Relaxed structures from a DFT study of these cases:
- O on N's site with added H near the interface of pseudomorphic Al0.25Ga0.75N on GaN(0001)
- O on N's site near the interface of pseudomorphic Al0.25Ga0.75N on GaN(0001)

They can include metastable forms and reference structures, such as a clean host or a free molecule. Learned potentials proposed many of the starting structures, and made any amorphous part.

A periodic cell (Al20Ga140HN159O, charge +1, net moment 1 μB), relaxed in r2SCAN:
321
Lattice="12.7344 0 0 0 11.0283 0 0 0 25.7721" pbc="T T T"
N -0.001 1.839 0.715
N 3.183 1.838 0.67
N 6.366 1.839 0.715
N 9.55 1.838 0.669
N 1.59 4.594 0.715
N 4.776 4.594 0.715
N 7.956 4.594 0.714
N 11.144 4.594 0.714
N -0.001 7.352 0.669
N 3.183 7.354 0.715
N 6.366 7.352 0.669
N 9.55 7.354 0.714
N 1.593 10.108 0.715
N 4.773 10.108 0.715
N 7.96 10.108 0.714
N 11.14 10.108 0.714
Ga 1.596 0.922 1.343
Ga 4.769 0.922 1.343
Ga 7.963 0.922 1.342
Ga 11.136 0.922 1.342
Ga 3.183 3.67 1.343
Ga 9.55 3.67 1.341
Ga 1.586 6.436 1.342
Ga 4.78 6.436 1.342
Ga 7.953 6.436 1.341
Ga 11.147 6.436 1.341
Ga -0.001 9.184 1.342
Ga 6.366 9.184 1.342
Ga -0.001 3.676 1.353
Ga 6.366 3.676 1.354
Ga 3.183 9.19 1.354
Ga 9.55 9.19 1.353
N 1.592 0.92 3.297
N 4.772 0.92 3.297
N 7.959 0.92 3.296
N 11.139 0.92 3.296
N -0.001 3.676 3.303
N 3.183 3.674 3.297
N 6.366 3.676 3.303
N 9.549 3.674 3.296
N 1.589 6.434 3.296
N 4.776 6.434 3.296
N 7.956 6.434 3.296
N 11.143 6.434 3.295
N -0.001 9.188 3.296
N 3.182 9.19 3.304
N 6.366 9.188 3.296
N 9.549 9.19 3.303
Ga 3.183 1.838 3.937
Ga 6.366 1.837 3.933
Ga 9.549 1.838 3.935
Ga 12.733 1.837 3.933
Ga 1.591 4.595 3.933
Ga 4.774 4.595 3.933
Ga 7.959 4.596 3.932
Ga 11.14 4.595 3.932
Ga -0.001 7.352 3.935
Ga 3.183 7.351 3.932
Ga 6.366 7.352 3.936
Ga 9.55 7.351 3.932
Ga 1.59 10.109 3.933
Ga 4.775 10.109 3.933
Ga 7.957 10.11 3.933
Ga 11.142 10.109 3.932
N 3.183 1.838 5.892
N 6.366 1.837 5.889
N 9.549 1.838 5.89
N 12.733 1.837 5.889
N 1.591 4.595 5.889
N 4.774 4.595 5.889
N 7.958 4.595 5.888
N 11.141 4.595 5.888
N -0.001 7.352 5.889
N 3.183 7.352 5.889
N 6.366 7.353 5.89
N 9.549 7.352 5.888
N 1.591 10.109 5.889
N 4.775 10.11 5.889
N 7.957 10.11 5.889
N 11.141 10.109 5.888
Ga 1.59 0.918 6.522
Ga 4.775 0.918 6.523
Ga 7.957 0.919 6.523
Ga 11.141 0.918 6.521
Ga 3.183 3.676 6.522
Ga 6.366 3.675 6.522
Ga 9.549 3.676 6.521
Ga 12.733 3.676 6.521
Ga 1.591 6.433 6.521
Ga 4.774 6.433 6.521
Ga 7.958 6.433 6.521
Ga 11.14 6.433 6.52
Ga 3.183 9.19 6.522
Ga 6.366 9.191 6.523
Ga 9.549 9.19 6.521
Ga 12.732 9.19 6.521
N 1.59 0.918 8.481
N 4.774 0.919 8.481
N 7.956 0.919 8.481
N 11.14 0.918 8.479
N 3.183 3.676 8.481
N 6.366 3.675 8.482
N 9.548 3.676 8.477
N 12.732 3.676 8.481
N 1.59 6.434 8.479
N 4.774 6.434 8.479
N 7.957 6.433 8.479
N 11.14 6.434 8.477
N 3.183 9.19 8.483
N 6.365 9.192 8.481
N 9.549 9.191 8.481
N 12.732 9.19 8.479
Ga 3.183 1.837 9.106
Ga 6.365 1.836 9.114
Ga 9.549 1.838 9.108
Ga 12.731 1.836 9.107
Ga 1.591 4.597 9.107
Ga 4.775 4.597 9.107
Ga 7.959 4.596 9.11
Ga 11.138 4.597 9.106
Ga 3.183 7.35 9.11
Ga 6.367 7.353 9.108
Ga 9.549 7.351 9.11
Ga 12.732 7.351 9.107
Ga 1.589 10.107 9.107
Ga 4.775 10.111 9.114
Ga 7.957 10.11 9.112
Ga 11.141 10.109 9.11
N 3.181 1.838 11.069
N 6.362 1.835 11.078
N 9.548 1.839 11.066
N 12.732 1.834 11.071
N 1.593 4.596 11.07
N 4.776 4.599 11.069
N 7.96 4.598 11.07
N 11.135 4.598 11.065
N 3.183 7.348 11.071
N 6.367 7.354 11.066
N 9.549 7.351 11.07
N 12.732 7.35 11.065
N 1.587 10.105 11.07
N 4.775 10.114 11.078
N 7.955 10.112 11.072
N 11.143 10.11 11.071
Ga 1.59 0.914 11.687
Ga 4.769 0.922 11.71
Ga 7.959 0.919 11.704
Ga 11.137 0.918 11.701
Ga 3.186 3.678 11.687
Ga 6.369 3.678 11.691
Ga 9.549 3.675 11.702
Ga 12.727 3.679 11.679
Ga 1.588 6.435 11.7
Ga 4.778 6.437 11.701
Ga 7.957 6.435 11.703
Ga 11.14 6.434 11.702
Ga 3.183 9.187 11.691
Ga 6.367 9.19 11.704
Ga 9.548 9.19 11.693
Ga 12.729 9.185 11.701
N 6.372 3.677 13.645
N 12.715 3.685 13.627
N 3.184 9.184 13.645
N 9.548 9.192 13.645
N 1.623 0.909 13.66
N 4.726 0.946 13.693
N 7.985 0.938 13.67
N 11.108 0.936 13.668
N 9.547 3.64 13.667
N 3.207 3.652 13.66
N 1.56 6.45 13.669
N 4.809 6.455 13.668
N 7.927 6.453 13.668
N 11.169 6.453 13.667
N 12.729 9.149 13.668
N 6.364 9.159 13.67
Al 3.16 1.85 14.241
Ga 6.367 1.842 14.274
Al 9.547 1.84 14.266
Ga 12.727 1.84 14.264
Ga 1.585 4.596 14.264
Ga 4.792 4.605 14.269
Ga 7.962 4.598 14.28
Ga 11.132 4.6 14.278
Ga 3.185 7.347 14.279
Al 12.729 7.348 14.266
Al 6.37 7.355 14.266
Ga 9.549 7.355 14.28
Ga 1.589 10.088 14.269
Ga 4.772 10.106 14.274
Ga 7.959 10.11 14.28
Ga 11.139 10.107 14.279
H 1.618 2.739 15.083
O 3.225 1.813 16.169
N 9.548 1.841 16.164
N 6.363 1.877 16.238
N 4.806 4.567 16.235
N 7.926 4.576 16.24
N 11.174 4.577 16.239
N 6.367 7.348 16.163
N 0 7.353 16.164
N 3.186 7.389 16.24
N 9.55 7.387 16.24
N 1.63 10.095 16.235
N 4.741 10.092 16.238
N 7.988 10.092 16.241
N 11.11 10.089 16.24
N 12.726 1.867 16.251
N 1.562 4.586 16.252
Ga 7.975 0.919 16.848
Al 6.375 3.678 16.848
Ga 9.55 3.672 16.849
Ga 4.786 6.446 16.849
Ga 7.956 6.435 16.848
Ga 11.144 6.437 16.848
Al 3.187 9.185 16.848
Ga 6.377 9.172 16.848
Al 9.548 9.186 16.843
Ga 12.723 9.176 16.848
Ga 1.518 0.87 16.88
Ga 4.859 0.87 16.88
Ga 11.111 0.912 16.855
Al 12.723 3.682 16.854
Ga 3.189 3.762 16.88
Ga 1.582 6.461 16.856
N -0.001 3.676 18.737
N 6.367 3.675 18.734
N 3.184 9.189 18.734
N 9.55 9.19 18.733
N 1.632 0.941 18.795
N 4.739 0.938 18.798
N 7.99 0.938 18.801
N 11.109 0.936 18.805
N 3.184 3.629 18.795
N 9.55 3.637 18.802
N 4.808 6.448 18.801
N 1.56 6.452 18.806
N 7.925 6.452 18.802
N 11.176 6.453 18.802
N 0.002 9.153 18.801
N 6.365 9.151 18.801
Al 3.186 1.835 19.419
Ga 6.376 1.85 19.422
Al 9.549 1.839 19.415
Ga 12.726 1.85 19.421
Ga 1.577 4.594 19.421
Ga 4.792 4.593 19.422
Ga 7.956 4.594 19.415
Ga 11.143 4.595 19.417
Ga 3.185 7.356 19.419
Al 6.369 7.35 19.413
Ga 9.55 7.359 19.414
Al 12.732 7.352 19.415
Ga 1.599 10.095 19.422
Ga 4.769 10.095 19.422
Ga 7.966 10.104 19.415
Ga 11.134 10.103 19.417
N 3.184 1.837 21.295
N 9.55 1.837 21.298
N 0 7.352 21.298
N 6.366 7.351 21.297
N 0.002 1.874 21.366
N 6.366 1.875 21.368
N 1.56 4.574 21.367
N 4.806 4.574 21.367
N 7.925 4.575 21.367
N 11.175 4.575 21.368
N 3.184 7.39 21.368
N 9.55 7.389 21.367
N 1.625 10.091 21.367
N 4.742 10.091 21.368
N 7.991 10.09 21.366
N 11.11 10.089 21.368
Ga 1.598 0.922 21.983
Ga 4.769 0.922 21.983
Ga 7.966 0.921 21.98
Ga 11.134 0.921 21.98
Ga 3.183 3.667 21.983
Al 6.368 3.676 21.98
Ga 9.55 3.668 21.979
Al 12.733 3.676 21.98
Ga 1.584 6.438 21.98
Ga 4.782 6.438 21.981
Ga 7.952 6.437 21.978
Ga 11.148 6.437 21.979
Al 3.183 9.189 21.981
Ga 6.369 9.181 21.98
Al 9.55 9.189 21.978
Ga 12.732 9.181 21.98
N 1.627 0.939 23.93
N 4.739 0.939 23.931
N 7.993 0.939 23.93
N 11.107 0.939 23.93
N 3.183 3.635 23.93
N 9.55 3.635 23.93
N 0 3.675 23.866
N 6.366 3.675 23.867
N 1.557 6.452 23.93
N 4.809 6.452 23.93
N 7.923 6.453 23.929
N 11.177 6.453 23.93
N 0 9.15 23.93
N 6.366 9.149 23.93
N 3.183 9.19 23.867
N 9.55 9.19 23.866
Ga -0.001 1.842 24.539
Al 3.183 1.837 24.548
Ga 6.367 1.842 24.539
Al 9.55 1.838 24.546
Ga 1.587 4.592 24.539
Ga 4.779 4.592 24.539
Ga 7.955 4.593 24.538
Ga 11.146 4.593 24.538
Al -0.001 7.352 24.546
Ga 3.183 7.356 24.539
Al 6.367 7.352 24.546
Ga 9.55 7.356 24.537
Ga 1.595 10.106 24.54
Ga 4.771 10.106 24.539
Ga 7.963 10.106 24.538
Ga 11.137 10.106 24.538

A periodic cell (Al20Ga140HN159O, charge +1, net moment 1 μB), relaxed in r2SCAN:
321
Lattice="12.7344 0 0 0 11.0283 0 0 0 25.7721" pbc="T T T"
N 0.003 1.837 0.715
N 3.186 1.835 0.672
N 6.37 1.838 0.718
N 9.554 1.836 0.669
N 1.591 4.591 0.717
N 4.779 4.591 0.719
N 7.96 4.592 0.715
N 11.147 4.591 0.713
N 0.002 7.349 0.672
N 3.185 7.35 0.719
N 6.369 7.35 0.671
N 9.553 7.352 0.714
N 1.596 10.106 0.717
N 4.777 10.105 0.721
N 7.963 10.106 0.716
N 11.143 10.107 0.716
Ga 1.599 0.919 1.343
Ga 4.772 0.92 1.345
Ga 7.967 0.92 1.343
Ga 11.14 0.92 1.343
Ga 3.185 3.667 1.344
Ga 9.553 3.668 1.341
Ga 1.588 6.433 1.345
Ga 4.783 6.434 1.345
Ga 7.956 6.434 1.341
Ga 11.149 6.433 1.341
Ga 0.002 9.182 1.342
Ga 6.37 9.181 1.345
Ga 0.001 3.673 1.355
Ga 6.37 3.674 1.356
Ga 3.185 9.187 1.356
Ga 9.553 9.188 1.354
N 1.592 0.92 3.297
N 4.772 0.92 3.298
N 7.96 0.92 3.296
N 11.14 0.921 3.296
N -0.001 3.676 3.304
N 3.182 3.674 3.298
N 6.366 3.676 3.304
N 9.55 3.674 3.295
N 1.589 6.434 3.298
N 4.776 6.434 3.298
N 7.956 6.435 3.295
N 11.143 6.434 3.295
N -0.001 9.189 3.296
N 3.182 9.19 3.305
N 6.366 9.188 3.298
N 9.55 9.191 3.303
Ga -0.001 1.837 3.933
Ga 3.182 1.838 3.937
Ga 6.365 1.838 3.933
Ga 9.55 1.838 3.935
Ga 1.591 4.596 3.934
Ga 4.773 4.596 3.934
Ga 7.958 4.596 3.931
Ga 11.141 4.596 3.931
Ga 3.183 7.352 3.934
Ga 6.366 7.352 3.936
Ga 9.549 7.351 3.93
Ga 12.733 7.353 3.935
Ga 1.59 10.11 3.933
Ga 4.775 10.11 3.934
Ga 7.957 10.11 3.932
Ga 11.143 10.11 3.932
N 3.179 1.84 5.891
N 6.361 1.841 5.888
N 9.546 1.84 5.888
N 12.731 1.841 5.889
N 1.589 4.598 5.89
N 4.77 4.598 5.889
N 7.954 4.598 5.885
N 11.139 4.599 5.887
N 3.18 7.356 5.889
N 6.362 7.355 5.89
N 9.546 7.354 5.885
N 12.731 7.356 5.888
N 1.588 10.113 5.889
N 4.771 10.113 5.89
N 7.954 10.112 5.886
N 11.139 10.112 5.887
Ga 1.587 0.922 6.523
Ga 4.77 0.922 6.523
Ga 7.953 0.921 6.518
Ga 11.138 0.922 6.52
Ga 3.18 3.678 6.522
Ga 6.362 3.679 6.52
Ga 9.545 3.681 6.515
Ga 12.73 3.679 6.521
Ga 1.588 6.437 6.52
Ga 4.771 6.436 6.522
Ga 7.955 6.436 6.519
Ga 11.138 6.438 6.517
Ga 3.179 9.194 6.523
Ga 6.362 9.193 6.52
Ga 9.546 9.193 6.517
Ga 12.731 9.194 6.52
N 1.584 0.925 8.482
N 4.765 0.924 8.482
N 7.948 0.923 8.474
N 11.135 0.925 8.477
N 3.178 3.679 8.48
N 6.359 3.681 8.48
N 9.541 3.684 8.47
N 12.727 3.683 8.482
N 1.586 6.44 8.476
N 4.768 6.437 8.48
N 7.951 6.438 8.475
N 11.136 6.443 8.473
N 3.176 9.197 8.484
N 6.359 9.195 8.477
N 9.542 9.196 8.474
N 12.731 9.197 8.477
Ga 3.175 1.843 9.112
Ga 6.358 1.842 9.108
Ga 9.539 1.846 9.096
Ga 12.726 1.843 9.109
Ga 1.589 4.604 9.103
Ga 4.767 4.601 9.111
Ga 7.952 4.602 9.107
Ga 11.129 4.606 9.098
Ga 3.177 7.357 9.11
Ga 6.36 7.357 9.106
Ga 9.542 7.358 9.105
Ga 12.728 7.359 9.105
Ga 1.584 10.117 9.114
Ga 4.77 10.114 9.11
Ga 7.95 10.115 9.105
Ga 11.136 10.112 9.101
N 9.531 1.851 11.049
N 3.171 1.843 11.078
N 6.353 1.842 11.069
N 12.721 1.846 11.075
N 1.592 4.609 11.063
N 4.761 4.601 11.074
N 7.949 4.604 11.066
N 11.12 4.614 11.053
N 3.176 7.358 11.071
N 6.358 7.358 11.063
N 9.539 7.359 11.064
N 12.728 7.363 11.063
N 1.582 10.123 11.081
N 4.771 10.116 11.072
N 7.947 10.117 11.065
N 11.136 10.11 11.058
Ga 1.578 0.93 11.711
Ga 4.766 0.922 11.698
Ga 7.948 0.925 11.692
Ga 11.112 0.92 11.67
Ga 3.173 3.683 11.701
Ga 6.358 3.683 11.688
Ga 9.539 3.684 11.694
Ga 12.718 3.706 11.657
Ga 1.582 6.446 11.7
Ga 4.77 6.441 11.7
Ga 7.949 6.441 11.699
Ga 11.132 6.45 11.695
Ga 3.177 9.196 11.692
Ga 6.362 9.193 11.7
Ga 9.54 9.197 11.686
Ga 12.725 9.198 11.702
N 11.064 0.934 13.622
N 6.355 3.681 13.642
N 12.71 3.728 13.596
N 3.178 9.197 13.646
N 9.541 9.203 13.638
N 4.731 0.936 13.674
N 7.969 0.941 13.654
N 1.593 0.965 13.715
N 3.17 3.642 13.684
N 9.538 3.652 13.66
N 1.553 6.462 13.668
N 4.8 6.453 13.666
N 7.92 6.458 13.663
N 11.162 6.479 13.657
N 6.361 9.157 13.667
N 12.731 9.172 13.672
Al 3.185 1.844 14.236
Ga 12.65 1.889 14.167
Ga 6.362 1.845 14.266
Al 9.521 1.849 14.253
Ga 1.569 4.606 14.26
Ga 4.77 4.601 14.274
Ga 7.948 4.606 14.276
Ga 11.117 4.629 14.268
Ga 3.179 7.352 14.275
Al 6.362 7.354 14.264
Ga 9.538 7.369 14.275
Al 12.725 7.366 14.266
Ga 1.588 10.114 14.284
Ga 4.773 10.103 14.273
Ga 7.952 10.118 14.274
Ga 11.132 10.121 14.268
O 3.362 1.852 16.114
N 9.485 1.857 16.15
N 12.343 2.117 16.072
N 6.378 1.883 16.229
N 1.541 4.56 16.229
N 4.796 4.558 16.239
N 7.906 4.591 16.235
N 11.106 4.671 16.228
N 3.2 7.343 16.236
N 6.363 7.348 16.162
N 9.528 7.422 16.233
N 12.731 7.361 16.166
N 1.683 9.995 16.245
N 4.75 10.083 16.244
N 7.985 10.102 16.237
N 11.119 10.107 16.235
H 0.548 1.74 16.371
Ga 7.959 0.925 16.849
Ga 11.034 0.929 16.84
Al 6.367 3.678 16.845
Ga 9.527 3.689 16.836
Al 12.642 3.801 16.837
Ga 1.58 6.444 16.844
Ga 4.797 6.419 16.85
Ga 7.953 6.444 16.845
Ga 6.388 9.165 16.85
Al 9.546 9.207 16.84
Ga 4.912 0.867 16.878
Ga 3.171 3.736 16.871
Ga 11.117 6.493 16.85
Al 3.23 9.114 16.858
Ga 12.733 9.183 16.859
Ga 1.839 0.713 16.999
N 6.372 3.667 18.733
N 12.732 3.671 18.716
N 3.203 9.162 18.744
N 9.559 9.194 18.731
N 4.756 0.929 18.799
N 7.999 0.934 18.804
N 11.121 0.936 18.789
N 3.186 3.612 18.795
N 9.552 3.635 18.794
N 1.563 6.439 18.8
N 4.818 6.435 18.804
N 7.932 6.45 18.801
N 11.176 6.456 18.805
N 0.01 9.145 18.81
N 6.376 9.145 18.804
N 1.688 0.882 18.901
Ga 0.014 1.837 19.397
Ga 6.39 1.846 19.429
Al 9.559 1.839 19.412
Ga 1.58 4.58 19.416
Ga 4.795 4.582 19.421
Ga 7.959 4.592 19.413
Ga 11.141 4.593 19.415
Al 0.001 7.341 19.416
Ga 3.195 7.33 19.425
Al 6.375 7.343 19.416
Ga 9.552 7.362 19.418
Ga 4.781 10.084 19.43
Ga 7.974 10.102 19.418
Ga 11.145 10.102 19.416
Al 3.222 1.833 19.46
Ga 1.615 10.04 19.471
N 3.206 1.836 21.326
N 9.561 1.833 21.295
N 0.007 7.343 21.3
N 6.373 7.346 21.3
N 0.014 1.868 21.351
N 6.377 1.869 21.373
N 1.567 4.565 21.363
N 4.814 4.567 21.369
N 7.931 4.571 21.366
N 11.182 4.569 21.364
N 3.191 7.377 21.374
N 9.556 7.387 21.369
N 1.634 10.067 21.403
N 4.75 10.083 21.376
N 7.999 10.085 21.369
N 11.118 10.085 21.367
Ga 1.608 0.913 21.981
Ga 4.786 0.913 21.999
Ga 7.978 0.917 21.982
Ga 11.146 0.918 21.976
Al 0.005 3.667 21.975
Ga 3.191 3.668 21.994
Al 6.375 3.671 21.983
Ga 9.556 3.663 21.978
Ga 1.589 6.428 21.983
Ga 4.792 6.429 21.984
Ga 7.959 6.432 21.98
Ga 11.153 6.43 21.979
Ga -0.001 9.169 21.993
Al 3.197 9.174 21.998
Ga 6.378 9.175 21.984
Al 9.557 9.186 21.98
N 1.632 0.934 23.931
N 4.749 0.932 23.942
N 8 0.935 23.931
N 11.115 0.935 23.927
N 3.188 3.633 23.938
N 9.555 3.631 23.928
N 0.005 3.67 23.863
N 6.372 3.671 23.87
N 1.561 6.447 23.933
N 4.816 6.447 23.934
N 7.929 6.449 23.931
N 11.182 6.448 23.93
N 0.002 9.143 23.939
N 6.373 9.145 23.933
N 3.193 9.182 23.88
N 9.556 9.187 23.868
Ga 0.006 1.838 24.539
Ga 6.375 1.839 24.544
Al 9.557 1.834 24.546
Ga 1.59 4.587 24.542
Ga 4.785 4.588 24.544
Ga 7.96 4.589 24.539
Ga 11.151 4.587 24.537
Ga 3.188 7.348 24.545
Al 6.373 7.347 24.549
Ga 9.556 7.353 24.538
Ga 1.601 10.101 24.541
Ga 4.779 10.1 24.548
Ga 7.969 10.103 24.54
Ga 11.142 10.104 24.541
Al 3.188 1.833 24.55
Al 0.003 7.345 24.55

A periodic cell (Al20Ga140HN159O), relaxed in r2SCAN:
321
Lattice="12.7344 0 0 0 11.0283 0 0 0 25.7721" pbc="T T T"
N 3.182 1.838 0.668
N 6.366 1.84 0.713
N 9.549 1.838 0.668
N 12.733 1.84 0.714
N 1.589 4.594 0.713
N 4.775 4.594 0.712
N 7.956 4.594 0.712
N 11.143 4.595 0.713
N 3.182 7.354 0.713
N 6.366 7.353 0.667
N 9.55 7.354 0.713
N 12.733 7.353 0.668
N 1.591 10.109 0.713
N 4.772 10.109 0.714
N 7.96 10.109 0.713
N 11.139 10.108 0.714
Ga 1.595 0.922 1.34
Ga 4.769 0.922 1.34
Ga 7.963 0.922 1.34
Ga 11.136 0.922 1.34
Ga 3.182 3.671 1.34
Ga 9.549 3.67 1.34
Ga 1.585 6.437 1.34
Ga 4.779 6.437 1.339
Ga 7.953 6.437 1.339
Ga 11.146 6.437 1.341
Ga 6.366 9.185 1.339
Ga 12.732 9.185 1.341
Ga 6.366 3.676 1.351
Ga 12.732 3.676 1.352
Ga 3.182 9.191 1.351
Ga 9.549 9.191 1.352
N 1.592 0.92 3.293
N 4.772 0.92 3.293
N 7.96 0.92 3.293
N 11.139 0.92 3.293
N 3.181 3.674 3.293
N 6.366 3.676 3.3
N 9.549 3.674 3.293
N 12.732 3.676 3.301
N 1.587 6.435 3.293
N 4.776 6.435 3.292
N 7.956 6.435 3.292
N 11.143 6.435 3.294
N 3.182 9.191 3.3
N 6.366 9.188 3.293
N 9.55 9.191 3.301
N 12.732 9.189 3.294
Ga 3.182 1.838 3.935
Ga 6.366 1.837 3.931
Ga 9.55 1.838 3.936
Ga 12.732 1.837 3.933
Ga 1.59 4.596 3.932
Ga 4.773 4.596 3.93
Ga 7.959 4.596 3.932
Ga 11.14 4.596 3.933
Ga 3.182 7.352 3.93
Ga 6.366 7.352 3.934
Ga 9.549 7.352 3.933
Ga 12.732 7.354 3.937
Ga 1.589 10.11 3.932
Ga 4.775 10.109 3.932
Ga 7.957 10.11 3.932
Ga 11.142 10.111 3.935
N 3.182 1.838 5.886
N 6.367 1.837 5.884
N 9.551 1.838 5.888
N 12.732 1.837 5.885
N 1.589 4.596 5.885
N 4.774 4.596 5.883
N 7.959 4.596 5.884
N 11.14 4.597 5.886
N 3.182 7.352 5.882
N 6.367 7.352 5.884
N 9.55 7.353 5.887
N 12.732 7.355 5.888
N 1.589 10.11 5.885
N 4.774 10.107 5.885
N 7.959 10.11 5.885
N 11.142 10.111 5.889
Ga 1.589 0.919 6.524
Ga 4.775 0.918 6.521
Ga 7.959 0.918 6.524
Ga 11.142 0.92 6.53
Ga 3.182 3.677 6.52
Ga 6.366 3.676 6.52
Ga 9.55 3.676 6.524
Ga 12.731 3.675 6.523
Ga 1.59 6.436 6.521
Ga 4.773 6.434 6.521
Ga 7.958 6.434 6.523
Ga 11.14 6.434 6.525
Ga -0.001 9.193 6.529
Ga 3.18 9.19 6.523
Ga 6.368 9.189 6.522
Ga 9.55 9.191 6.527
N 1.589 0.919 8.476
N 4.775 0.916 8.472
N 7.961 0.918 8.475
N 11.144 0.922 8.484
N 3.179 3.679 8.471
N 6.367 3.677 8.473
N 9.55 3.675 8.476
N 12.727 3.672 8.477
N 1.588 6.439 8.472
N 4.773 6.435 8.471
N 7.959 6.435 8.475
N 11.141 6.435 8.479
N 0 9.196 8.483
N 3.176 9.188 8.477
N 6.371 9.187 8.473
N 9.55 9.193 8.483
Ga 0.004 1.836 9.126
Ga 3.182 1.838 9.105
Ga 6.368 1.836 9.108
Ga 9.549 1.838 9.12
Ga 1.583 4.601 9.101
Ga 4.773 4.597 9.107
Ga 7.96 4.597 9.11
Ga 11.138 4.597 9.116
Ga 3.183 7.349 9.117
Ga 6.365 7.349 9.115
Ga 9.548 7.353 9.117
Ga 12.732 7.357 9.115
Ga 1.591 10.116 9.126
Ga 4.776 10.101 9.102
Ga 7.956 10.112 9.12
Ga 11.143 10.113 9.121
N 1.572 4.609 11.046
N 4.778 10.086 11.047
N 0.011 1.834 11.086
N 3.189 1.841 11.051
N 6.368 1.834 11.057
N 9.549 1.837 11.073
N 4.771 4.595 11.055
N 7.965 4.599 11.059
N 11.135 4.601 11.071
N 3.183 7.342 11.072
N 6.364 7.343 11.067
N 9.548 7.354 11.073
N 12.73 7.363 11.068
N 1.594 10.123 11.086
N 7.954 10.114 11.076
N 11.144 10.116 11.077
Ga 1.619 0.936 11.744
Ga 4.777 0.897 11.673
Ga 7.95 0.925 11.728
Ga 11.143 0.925 11.716
Ga 3.164 3.688 11.672
Ga 6.368 3.677 11.683
Ga 9.546 3.676 11.71
Ga 12.728 3.68 11.695
Ga 1.584 6.438 11.704
Ga 4.775 6.42 11.726
Ga 7.956 6.431 11.709
Ga 11.141 6.439 11.709
Ga 0.002 9.199 11.714
Ga 3.185 9.182 11.697
Ga 6.367 9.179 11.707
Ga 9.548 9.196 11.702
N 4.755 0.842 13.6
N 3.104 3.694 13.598
N 6.397 3.692 13.612
N 12.713 3.681 13.645
N 3.177 9.166 13.647
N 7.97 0.949 13.686
N 11.121 0.946 13.679
N 1.691 0.978 13.722
N 9.552 3.643 13.671
N 4.804 6.418 13.685
N 1.544 6.467 13.667
N 7.934 6.452 13.671
N 11.171 6.461 13.672
N 6.376 9.129 13.669
N 0.006 9.175 13.678
N 9.55 9.2 13.651
Ga 0.026 1.845 14.279
Al 9.541 1.84 14.271
Al 3.334 1.925 14.289
Ga 6.283 1.866 14.303
Ga 4.756 4.501 14.304
Ga 1.562 4.612 14.255
Ga 7.96 4.595 14.275
Ga 11.133 4.601 14.283
Ga 3.187 7.33 14.281
Al 6.362 7.33 14.271
Ga 9.546 7.361 14.283
Al 12.73 7.368 14.269
Ga 1.612 10.131 14.279
Ga 4.778 10.073 14.255
Ga 7.95 10.121 14.282
Ga 11.142 10.119 14.285
H 4.66 2.692 15.017
N 9.557 1.842 16.171
N 12.732 1.877 16.247
N 1.565 4.563 16.233
N 7.923 4.577 16.242
N 11.173 4.578 16.245
N 12.733 7.347 16.168
N 3.178 7.396 16.246
N 6.367 7.362 16.172
N 9.55 7.386 16.245
N 1.619 10.09 16.247
N 4.733 10.105 16.233
N 7.994 10.088 16.246
N 11.112 10.092 16.248
O 3.097 1.789 16.253
N 6.404 1.856 16.288
N 4.807 4.621 16.289
Ga 11.126 0.923 16.847
Ga 9.546 3.672 16.846
Al 12.73 3.678 16.845
Ga 1.585 6.44 16.844
Ga 7.95 6.437 16.846
Ga 11.144 6.434 16.846
Al 3.179 9.192 16.844
Ga 6.373 9.187 16.843
Al 9.55 9.186 16.843
Ga 12.725 9.171 16.847
Ga 1.501 0.868 16.892
Ga 4.84 0.895 16.87
Ga 7.991 0.913 16.86
Ga 3.193 3.745 16.87
Al 6.367 3.678 16.851
Ga 4.783 6.467 16.861
N 6.367 3.678 18.745
N 12.732 3.676 18.737
N 3.18 9.193 18.737
N 9.55 9.189 18.737
N 1.616 0.935 18.819
N 4.733 0.942 18.8
N 7.998 0.934 18.82
N 11.109 0.938 18.807
N 3.18 3.63 18.801
N 9.549 3.638 18.807
N 1.557 6.449 18.803
N 4.805 6.462 18.821
N 7.923 6.454 18.806
N 11.174 6.452 18.805
N 12.733 9.15 18.806
N 6.364 9.157 18.804
Al 3.177 1.835 19.416
Ga 6.375 1.848 19.414
Al 9.552 1.839 19.416
Ga 12.722 1.85 19.424
Ga 1.577 4.593 19.416
Ga 4.786 4.598 19.414
Ga 7.954 4.595 19.413
Ga 11.144 4.594 19.411
Al 12.731 7.349 19.41
Ga 3.18 7.36 19.416
Al 6.367 7.357 19.414
Ga 9.549 7.358 19.411
Ga 1.593 10.095 19.424
Ga 4.766 10.1 19.416
Ga 7.966 10.104 19.416
Ga 11.134 10.105 19.412
N 3.181 1.838 21.298
N 9.551 1.84 21.303
N -0.001 7.352 21.298
N 6.367 7.354 21.302
N 6.364 1.875 21.368
N 12.732 1.877 21.375
N 1.558 4.575 21.369
N 4.805 4.576 21.368
N 7.925 4.577 21.37
N 11.175 4.577 21.369
N 3.18 7.392 21.372
N 9.55 7.39 21.369
N 1.622 10.09 21.374
N 4.74 10.092 21.369
N 7.99 10.089 21.372
N 11.108 10.09 21.369
Ga 1.596 0.923 21.979
Ga 4.768 0.923 21.977
Ga 7.965 0.922 21.975
Ga 11.133 0.922 21.979
Ga 3.182 3.669 21.977
Al 6.366 3.677 21.975
Ga 9.55 3.67 21.977
Al 12.731 3.678 21.979
Ga 1.583 6.438 21.977
Ga 4.78 6.439 21.974
Ga 7.952 6.438 21.976
Ga 11.147 6.437 21.975
Al 3.182 9.19 21.98
Ga 6.366 9.184 21.978
Al 9.549 9.189 21.976
Ga 12.73 9.181 21.977
N 1.625 0.94 23.931
N 4.738 0.94 23.93
N 7.992 0.94 23.93
N 11.106 0.939 23.932
N 3.182 3.636 23.93
N 9.549 3.637 23.931
N 6.365 3.676 23.866
N 12.733 3.677 23.868
N 1.555 6.453 23.93
N 4.809 6.454 23.929
N 7.923 6.454 23.93
N 11.176 6.454 23.929
N 12.732 9.15 23.931
N 3.182 9.191 23.869
N 6.365 9.151 23.931
N 9.549 9.19 23.867
Al 3.182 1.838 24.544
Ga 6.366 1.843 24.535
Al 9.549 1.839 24.543
Ga 12.732 1.843 24.536
Ga 1.586 4.593 24.536
Ga 4.778 4.593 24.534
Ga 7.953 4.593 24.534
Ga 11.144 4.594 24.536
Ga 3.182 7.356 24.535
Al 6.366 7.353 24.543
Ga 9.55 7.357 24.535
Al 12.732 7.352 24.544
Ga 1.594 10.107 24.536
Ga 4.77 10.108 24.536
Ga 7.962 10.107 24.535
Ga 11.137 10.107 24.536
